DFT results

When La2Ni4Ge3Sb (P4mm) is calculated with r2SCAN, the number of 5p electrons per antimony atom in filled states is 3.5 and the mean energy of the filled antimony 5p states measured from the Fermi level is -3.68 eV.

We ran r2SCAN on Y5Zr (Cmmm) and found that its number of 4d electrons per yttrium atom in filled states is 2.1, its mean energy of the filled yttrium 4d states measured from the Fermi level is -1.01 eV, its number of 4d electrons per zirconium atom in filled states is 3.0 and its mean energy of the filled zirconium 4d states measured from the Fermi level is -0.90 eV.

When NiSnF6·6H2O (R-3) is calculated with r2SCAN+U+rVV10, the number of 2p electrons per oxygen atom in filled states is 5.1, the occupied O 2p band center relative to the valence band maximum is -3.83 eV, the number of 1s electrons per hydrogen atom in filled states is 0.3, the occupied H 1s band center relative to the valence band maximum is -7.00 eV, the number of 2p electrons per fluorine atom in filled states is 5.6 and the occupied F 2p band center relative to the valence band maximum is -3.47 eV.

We ran r2SCAN on LaScAgZn (F-43m) and found that its number of 4d electrons per silver atom in filled states is 9.7, its mean energy of the filled silver 4d states measured from the Fermi level is -5.15 eV, its number of 3d electrons per zinc atom in filled states is 9.9 and its mean energy of the filled zinc 3d states measured from the Fermi level is -7.17 eV.